DFT results

compound & symmetry & system & functional & remark & result \\
\hline
Ga$_2$NbTa$_2$ & #127 & lattice parameters set to Ta$_2$NbSi$_2$ values & LDA & - & calculated electronic band gap 0.00 eV \\
Ag$_4$GePd$_4$ & #139 & - & optB88-vdW & doubtful: it includes the strain energy of another functional's geometry & enthalpy of formation -0.08 eV atom⁻¹ \\
iron pernitride & #58 & lattice parameters set to RuN$_2$ values & GGA-PBEsol & - & avg. NN distance r$_{NN}$ 1.556 angstrom; average Fe-site bond length (6 nearest neighbors) 2.071 angstrom \\
Bi$_2$Se$_2$SnTe$_2$ & #160 & +1.6% (0001) biaxial strain, out-of-plane dimension fixed & GFN1-xTB (tight binding) & without LO-TO splitting & top zone-centre optical mode 197 1/cm \\
Br$_2$ClInMg & #123 & uniaxial strain ∥ [110]: +1% & revM11 & - & calculated E$_g$ (direct) 8.309 eV \\
CoPt2NiSi2 & R3m & - & SevenNet-0 (machine-learned potential) & doubtful: it relaxed to a cell whose proportions differ from the given one's by over 8% & minimum optical phonon frequency ω$_{min}$ at the Γ point (imaginary modes negative) 73.91 1/cm \\
Al$_2$BaSe$_6$Si & #1 & under biaxial strain of +2.4% in the (010) plane & MACE-MPA-0 (machine-learned potential) & - & V/N 28.5 Å³/atom \\
ordered Cd$_{0.5}$Hg$_{0.5}$S$_{0.5}$Se$_{0.5}$ & #156 & - & PBEsol+D3(BJ) & - & V/N 26.0 Å³/atom \\
F$_6$GeLiRb & #149 & - & GGA-PBEsol & doubtful & harmonic average of the effective mass of holes over crystal directions 8.226 m_0 \\
cobalt(II) orthovanadate & #2 & - & HSE06 & - & maximum local spin moment 2.661 μB \\
ordered ZnSe$_{0.5}$Te$_{0.5}$ & #25 & - & BEEF-vdW & - & V/N 27.0 Å³/atom \\
zirconium chloride & #121 & at 4 gigapascals & HISS & - & calculated E$_g$ (direct) 6.058 eV \\